DFT (LDA) run on orthorhombic ordered Sc2Te0.5S0.5 (No. 74) (remark: doubtful: it includes the strain energy of another functional's geometry) finished: energy of mixing from Sc2S and Sc2Te in the P4/nmm structure = 108.8 meV/atom